With r2SCAN, we obtain for tetragonal Fe5RhPd4 [P4/mmm] a formation energy of -0.12 eV/atom. With r²SCAN+rVV10, we obtain for Am5S6 [C2/m] a formation energy of -2.20 eV/atom. With r²SCAN+rVV10, we obtain for orthorhombic C12H22N4O2 [Fdd2] a formation energy of -0.17 eV/atom. With r2SCAN, we obtain for triclinic K2Na(O2)4 [P-1] a formation energy of -0.76 eV/atom.